{"compound": "a free-standing (100) film of 6 cation layers cut from polar orthorhombic (Pca21) Hf0.5Zr0.5O2", "system": "polar axis c, Hf and Zr in alternate planes, 1×2 cell, bare, doped with 1 La for Hf and 1 F for O per 51 Å² cell, dopants in the second cation layer at the face with the lower vacuum level before doping", "method": "r²SCAN+rVV10", "remark": "not checked against measurements", "shortest lanthanum–fluorine distance [angstrom]": 2.35, "average change in bond vectors far from the dopants [angstrom]": 0.02}